Computed values

We ran harmonic transition-state theory on optB88-vdW//rev-vdW-DF2 on *CHNH₂ decomposition to *NH₂ + *CH over the Si-terminated (021) facet of ZrSi₂ (lattice constants c < a < b) (remark: the same calculation in rev-vdW-DF2 missed its lab check on barriers) and found that its log10 of the forward rate constant in s⁻¹ (200 °C) is 0.0, its log10 of the forward rate constant in s⁻¹ (300 °C) is 2.3, its log10 of the forward rate constant in s⁻¹ (400 °C) is 3.9 and its log10 of the backward rate constant in s⁻¹ (300 °C, per site at unit coverages) is -11.3.

We ran HSE06 band edges on the r²SCAN+rVV10 line-up on a shorted Ga₀.₆₇Sc₀.₃₃N thin-film capacitor (wurtzite structure, (0001) orientation) with WN(0001) electrodes terminated by nitrogen (8-cation-layer monodomain film, minority cations ordered in zigzag chains, sharp interfaces, NiAs-structure WN electrodes strained to the film lattice) (remark: this method missed its lab check; an electrode reconstructed) and found that its electron barrier (interface that the polarization points away from) is 3.30 eV, its electron barrier (interface that the polarization points toward) is 2.83 eV, its hole barrier (interface that the polarization points away from) is 0.98 eV and its hole barrier (interface that the polarization points toward) is 1.45 eV.

We ran RPBE + transition-state theory with a kT/h prefactor on a near-interface Si dangling bond with three C neighbours in SiO₂ on the polar 4H-SiC surfaces (0.8 Å into the 4H-SiC from interface 1, the Si face, (0001), of 4H-SiC against SiO2, total charge 0, reaction: Si-H + HCl → Si-Cl + H2) (remark: one path at one site in one model; not checked against measurements) and found that its log10 of the zero-point-corrected forward rate per second (at 125 °C) is -2.7, its log10 of the zero-point-corrected forward rate per second (at 400 °C) is 3.9, its log10 of the zero-point-corrected reverse rate per second (at 125 °C) is -1.8 and its log10 of the zero-point-corrected reverse rate per second (at 400 °C) is 4.4.

We ran B2GP-PLYP-D3(BJ)//ωB97X-D3(BJ) on NH₂⁻ formation from gaseous GaH(NH₂)₂ by electron-induced ion-pair dissociation, leaving GaH(NH₂)⁺ (remark: not checked against measurements) and found that its thermochemical threshold energy at 0 K is 9.99 eV.

We ran r²SCAN+rVV10 with spin–orbit coupling on hafnium vacancy in free-standing single-layer 1T-HfS₂ (remark: such values missed their lab check) and found that its transition level above valence band (0/-2) is 1.15 eV, its transition level below conduction band (0/-2) is 0.41 eV and its transition level relative to the vacuum level (0/-2) is -5.49 eV.

When gaseous Si(nPr)Cl3 (name: trichloro(propyl)silane) is calculated with ωB97M-V without VV10//ωB97X-D3(BJ), the dipole moment is 2.15 D.

We ran r2SCAN meta-GGA on the Ta_Si defect in beta-Si₃N₄ (M_tot = 0 μ_B at q = -1, M_tot = 1 μ_B at q = -2) (remark: the spin is unsure; such barriers missed their lab check, and real ones can be far lower) and found that its classical capture barrier from the configuration-coordinate curves (electron capture at charge -1) is 0.02 eV and its Marcus capture barrier (electron capture at charge -1) is 0.02 eV.

We ran r²SCAN+rVV10 on polar orthorhombic (Pca21) Hf0.5Zr0.5O2 with Ca on 6.25% of the cation sites and compensating vacancies on 3.12% of the O sites ((111) film at -2% biaxial strain, one quasi-random Hf15Zr15Ca2O62 cell) and found that its volume per cation site is 33.12 Å³, its mean polar displacement of the anions from their fluorite sites is 0.271 Å and its mean in-plane stress (positive if tensile) is -7.6 GPa.

We ran transition-state theory with Eckart tunneling on ωB97M-V//ωB97X-D3(BJ) on the gas-phase ligand exchange Pt(MeCp)(CH3)3 + AlCl3 → Pt(CH3)3Cl + Al(MeCp)Cl2 (remark: not checked against measurements; in ωB97M-V at 300 °C it's limited by the products' separation, so only an upper bound; overstated, as the saddle lies below the reactants) and found that its log10 of the rate constant in cm³ molecule⁻¹ s⁻¹ (100 °C, high-pressure limit) is -22.2, its log10 of the rate constant in cm³ molecule⁻¹ s⁻¹ (200 °C, high-pressure limit) is -19.3, its log10 of the rate constant in cm³ molecule⁻¹ s⁻¹ (300 °C, high-pressure limit) is -17.4 and its log10 of the rate constant in cm³ molecule⁻¹ s⁻¹ (400 °C, high-pressure limit) is -16.0.

When the O_Ge defect in zinc-blende Ge₀.₅Si₀.₅ (host modeled as ordered, neutral charge state, relaxed off-site geometry similar to O_i + neighboring vacancy, 1E20 defects/cc) is calculated with r²SCAN + T-matrix and Boltzmann transport (remark: this method missed its lab check; the real, disordered material conducts heat much less well), the mean phonon-defect scattering rate (0.5 THz) is 0.077 ns⁻¹, the mean phonon-defect scattering rate (1 THz) is 1.6 ns⁻¹, the mean phonon-defect scattering rate (1.5 THz) is 16 ns⁻¹, the mean phonon-defect scattering rate (2 THz) is 110 ns⁻¹, the mean phonon-defect scattering rate (3 THz) is 75 ns⁻¹ and the mean phonon-defect scattering rate (4 THz) is 110 ns⁻¹.

We ran rev-vdW-DF2//r²SCAN+rVV10 on the reaction Hf* + 4 Cl* + 3 HBr(g) → Hf vacancy + HfClBr3(g) + 3 HCl(g) at a top Hf atom (originally bonded to 4 O and 3 Cl) on chlorinated monoclinic HfO2(-111), with 9.2 Cl per nm² (1.31 nm² cell) (remark: r2SCAN+rVV10 missed its lab check on which materials etch; includes the strain of a crowded layer; may include a rearrangement of the surface) and found that its overall reaction energy per atom removed is 0.81 eV.

When the aqueous cleavage of the Si-O bond of Si(OH)3-OSO2OH (a cluster model of SiO2 in sulfuric acid) by acid hydrolysis with H3O⁺ (3 further explicit waters, etchant at 1 mol/L, associative path) is calculated with LC-ωPBE-D3(BJ)/SMD//B3LYP-D4 (remark: this method missed its lab check; probably too high, as the hydronium must stay beside the bond), the Gibbs energy of the reactant complex relative to the separated reactants (25 °C) is 4.5 kJ/mol, the Gibbs energy of the first transition state relative to the separated reactants (Si-O forms, 25 °C) is 33.2 kJ/mol, the Gibbs energy of the intermediate relative to the separated reactants (adduct, 25 °C) is 30.4 kJ/mol, the Gibbs energy of the second transition state relative to the separated reactants (Si-O breaks and H transfer, 25 °C) is 29.7 kJ/mol and the Gibbs energy of the product complex relative to the separated reactants (25 °C) is -0.5 kJ/mol.

When the (Hᵢ + Hᵢ) complex in monoclinic ZrO₂ (charge -1, spin 1/2, about C1 symmetry, nucleus: Zr with 7 O at 2.08 to 2.26 Å, 3.24 Å from the atom with the most spin) is calculated with HSE06 hybrid DFT (remark: not checked against measurements; this charge is never the stable one), the quadrupole coupling eQVzz/h of ⁹¹Zr is -13.6 MHz and the field-gradient asymmetry η is 0.11.

We ran HSE06 hybrid DFT on the Mo_Si defect in 4H-SiC (site 2a, first coordination shell 4 × C, average site–C distance 1.88 Å) and found that its emission width at 300 K (electron capture at charge +1) is 0.44 eV.

We ran r²SCAN with HSE06 band edges + a polaron self-interaction correction on the Mgᵢ defect in LiNbO3-type LiTaO₃ (remark: a lower state may be missing; the host's gap is unsure; the guest may have taken a host atom's site) and found that its transition level above valence band (+2/+1) is 5.00 eV and its transition level below conduction band (+2/+1) is 0.43 eV.

When Si on Zn's site next to a vacancy of Zn in wurtzite ZnO (P63mc) (charge +1, spin 1/2, about C1 symmetry, nucleus: O with 3 Zn at 2.00 to 2.01 Å, with the most spin) is calculated with r²SCAN on HSE06 geometries, the quadrupole coupling eQVzz/h of ¹⁷O is -7.09 MHz and the net spin on the atom (in its Voronoi cell) is 0.579 electrons.

We ran r²SCAN+rVV10//rev-vdW-DF2 on the reaction Al(CH3)2F* → Al(CH3)F* + CH3* on Al-terminated Al3Ti(110) (remark: this method puts whole depositions too far uphill) and found that its reaction energy (each species adsorbed separately) is 0.09 eV.

We ran rev-vdW-DF2 on cyclo[CH2CH2CH2CH2CH2CH2] adsorbed on Mo(321) and found that its shortest bond from adsorbate C to surface Mo is 2.68 Å, its shortest bond from adsorbate H to surface Mo is 2.11 Å and its C-C bond length within the adsorbate is 1.53 Å.

When the gas-phase reaction AlMe2Cl + NH3 → AlMeCl(NH2) + CH4 is calculated with transition-state theory on ωB97M-V//PBE0-D3(BJ) (remark: not checked against measurements; the barrier from the reactants' complex may be much higher), the log10 of the rate per molecule in s⁻¹ under 100 Pa of the co-reactant (200 °C) is 0.0, the log10 of the rate per molecule in s⁻¹ under 100 Pa of the co-reactant (300 °C) is 0.4 and the log10 of the rate per molecule in s⁻¹ under 100 Pa of the co-reactant (400 °C) is 0.8.

When LiPdH (#123) is calculated with r²SCAN + Boltzmann transport with electron-phonon scattering (remark: this method missed its lab check), the phonon-limited resistivity at 295 K (along a) is 12.7 μΩ cm, the phonon-limited resistivity at 295 K (along c) is 8.04 μΩ cm, the phonon-limited resistivity at 295 K (from the conductivity's mean over directions) is 10.6 μΩ cm and the electron mean free path at 295 K, as ρλ over the phonon-limited resistivity is 13.9 nm.

We ran HISS + transition-state theory with r²SCAN prefactors on one H trapped in an O vacancy in amorphous InGaZnO₄ (averaged over sites) (remark: a learned potential made the glass; not checked against measurements; in r2SCAN it would probably ionise first at some sites) and found that its log10 of the lowest-barrier hop's rate per second (charge +1, H moves among the metals, at 100 °C) is -13.6, its log10 of the lowest-barrier hop's rate per second (charge +1, H moves among the metals, at 250 °C) is -5.9 and its log10 of the lowest-barrier hop's rate per second (charge +1, H moves among the metals, at 400 °C) is -1.6.

When scission of surface-bound CH₃CCCCH₂ into surface-bound CH₃CC and CH₂C on the Al/Rh termination of RhAl(110) is calculated with rev-vdW-DF2 (remark: not checked against measurements), the reaction energy (each species adsorbed separately) is 0.27 eV.

When the reaction NH2* + H* → NH3(g) (recombinative desorption) at two neighbouring top atoms (Al-NH2 and Ga-H) on GaN(0001) with co-adsorbed H on surrounding sites (fractional H surface coverage 0.75, slab supercell with 1.05 nm² surface area per side) is calculated with transition-state theory on RPBE//r²SCAN+rVV10 (remark: r2SCAN+rVV10 missed its lab check on barriers; the products lie above the transition state), the log10 of the rate constant of crossing the barrier in s⁻¹ (700 °C) is 6.3, the log10 of the rate constant of crossing the barrier in s⁻¹ (900 °C) is 7.4 and the log10 of the rate constant of crossing the barrier in s⁻¹ (1100 °C) is 8.2.

When a freestanding (011̄2)-oriented α-Al₂O₃ (corundum structure, R3̄c) film 8 cation layers thick (Miller indices referred to a 4.8 × 4.8 × 13.0 Å cell, under -2% biaxial strain, clean surfaces) is calculated with LDA on r²SCAN+rVV10 geometries (remark: not checked against measurements), the surface energy (mean of both faces, relative to the equally strained crystal) is 2.08 J/m², the energy relative to the bulk α (corundum, R-3c) phase without strain is 398.7 meV per cation, the energy of the equally strained crystal that it was cut from relative to the bulk α (corundum, R-3c) phase without strain is 19.4 meV per cation and the magnitude of the difference between its faces' vacuum levels is 0.00 eV.